Calculated properties

Compound, System, Method, Remark, Result
"Ir(111)-(2×2)-O (θ = 1/4, fcc sites)", "Cl atom (in ClHSi; bonded to Si, and to Ir of the surface) of reacted SiH2Cl2 (split into ClHSi (on Ir and O), OH (with O from the slab, with no bond to the surface) and Cl (on Ir)), adsorption density 0.98 nm⁻²", r2SCAN ΔSCF on r2SCAN+rVV10 geometries, not checked against measurements; other products may be lower, "Cl 2p3/2 binding energy plus the adsorbate-free surface's work function minus the 2p3/2 binding energy of Cl bonded to Si in gaseous SiH2Cl2 -2.07 eV; initial-state term of ΔEB(Cl 2p3/2) relative to Cl attached to Si in SiH2Cl2 gas, after adding the work function Φ of the adsorbate-free surface 1.00 eV; Cl 2p3/2 final-state shift (screening part only) vs. Si-bonded Cl in SiH2Cl2(g), after adding the adsorbate-free surface work function -3.07 eV"
amorphous SiO2 with a surface OH density of 4.1 nm⁻², "Cl atom (in C3H7Cl2Si; bonded to Si; one of 2 alike) of the adsorbed product of the step O-H* + Si(nPr)Cl3 → O-Si(nPr)Cl2* + HCl, adsorption density 0.69 nm⁻²", PBEsol ΔSCF on r2SCAN+rVV10 geometries, "not checked against measurements; one small patch, and a learned potential made the glass; the surface is metastable, as it has a lower form; the product may have lower forms", core-level Cl 2p3/2 binding-energy shift (relative to Cl bonded to Si in gaseous Si(nPr)Cl3) -0.41 eV